First-principles data

| crystal | space group | system | theory | remark | result |
|---|---|---|---|---|---|
| CsCl-type LiHg | - | - | RPBE + Boltzmann transport with electron-phonon scattering | the same calculation in r2SCAN missed its lab check on Hall coefficients for a constant mean free path | ordinary RH at 295 K (low-field limit, negative if electron-like) -1.19 ×10⁻¹⁰ m³/C; Hall mobility limited by electron-phonon scattering at T = 295 K 10 cm²/(V s) |
| SrHg2Sn2 | C2/m | r2SCAN structure, axes b < c < a | HSE06 + Boltzmann transport with a constant mean free path | the same calculation in r2SCAN missed its lab check; a component's sign depends on the scattering that is assumed | orientation-averaged normal Hall coefficient at 295 K (low field, negative for n-type conduction) -1.38 ×10⁻¹⁰ m³/C |